| Compound | Symmetry | Case | Method | Surface energy [J/m2] |
|---|---|---|---|---|
| rock-salt AlAs | Fm-3m | (110) surface, 13.0 Å film | DFT-PBEsol | 0.85 |